Task: estimate the r²SCAN+rVV10 result for Li2Tl2NpSe4 (C2/m).
Answer: largest local spin moment inside an integration sphere 3.07 Bohr magnetons

Q: What does r2SCAN give for MoMn2PtN (P4/mmm)?
A: The largest local spin moment inside an integration sphere is 3.21 Bohr magnetons, the average spin splitting in the highest 1 eV of occupied states is 0.274 eV, the mean spin-splitting energy over the first 1 eV of the unoccupied bands is 0.31 eV and the relative energy of the lowest-lying non-altermagnetic spin structure (lowest altermagnet taken as zero) is 0.5 meV per magnetic atom.

Task: estimate the r2SCAN result for SrMn2C2 (I4/mmm).
Answer: largest local spin moment inside an integration sphere 1.96 Bohr magnetons

Q: What does r2SCAN give for Ta6CoRu5 (C2/m)?
A: The largest local spin moment inside an integration sphere is 1.58 Bohr magnetons.

Task: estimate the r2SCAN result for La3Co4Ge4 (I-43m).
Answer: largest local spin moment inside an integration sphere 1.11 Bohr magnetons and relative energy of the lowest-lying non-altermagnetic spin structure (lowest altermagnet taken as zero) -55 meV per magnetic atom

Q: What does r2SCAN give for Zr6VBi2 (P-62m)?
A: The largest local spin moment inside an integration sphere is 1.30 Bohr magnetons.

Task: estimate the r2SCAN result for Cr4Mn2Ga3N3 (C2/c).
Answer: largest local spin moment inside an integration sphere 3.39 Bohr magnetons and relative energy of the lowest-lying non-altermagnetic spin structure (lowest altermagnet taken as zero) -144 meV per magnetic atom

Q: What does r2SCAN give for Rh2CrGe (I4/mmm)?
A: The largest local spin moment inside an integration sphere is 2.85 Bohr magnetons.

Task: estimate the r²SCAN+rVV10 result for FrRbVSe3 (C2/m).
Answer: largest local spin moment inside an integration sphere 0.55 Bohr magnetons

Q: What does r2SCAN give for MnPdPtAl (F-43m)?
A: The largest local spin moment inside an integration sphere is 4.06 Bohr magnetons.

Task: estimate the r²SCAN+U result for Li2CuRuF8 (Cmmm).
Answer: largest local spin moment inside an integration sphere 1.16 Bohr magnetons

Task: estimate the r2SCAN result for BaIrV2O8 (P-3).
Answer: largest local spin moment inside an integration sphere 0.45 Bohr magnetons

Task: estimate the r²SCAN+U result for Cu3TiO4 (P2/m).
Answer: largest local spin moment inside an integration sphere 0.63 Bohr magnetons

Q: What does r2SCAN give for YHfCo2Zn (Imm2)?
A: The largest local spin moment inside an integration sphere is 0.94 Bohr magnetons.

Q: What does r2SCAN give for Y3CoCu2 (Pnma)?
A: The largest local spin moment inside an integration sphere is 1.09 Bohr magnetons and the relative energy of the lowest-lying non-altermagnetic spin structure (lowest altermagnet taken as zero) is -32 meV per magnetic atom.

Task: estimate the r2SCAN result for CrPd6Cu (P4/mmm).
Answer: largest local spin moment inside an integration sphere 3.31 Bohr magnetons